Simulation summary

RPBE//r2SCAN+rVV10 predicts that the reaction O-H* + HfCp2Me2 → O-Hf(C5H5)Me2* + CpH (HfCp2Me2 = bis(cyclopentadienyl)dimethylhafnium) on O-covered TiN(111) (1 ML O in the sites the next N layer would occupy), 1/3 of the O carrying H (A = 0.93 nm² per cell) (remark: not checked against measurements) has a ΔE, separated reactants → adsorbed products of 0.42 eV, an overall reaction energy, separated reactants to separated products of 0.23 eV and a byproduct desorption energy, E_des of -0.20 eV.
B2GP-PLYP-D3(BJ)//ωB97X-D3(BJ) predicts that the gas-phase dissociative electron attachment e⁻ + HfEt(NMe2)3 → Hf(NMe2)3 + C2H5⁻ (remark: not checked against measurements) has a thermodynamic threshold energy at 0 K of 3.56 eV.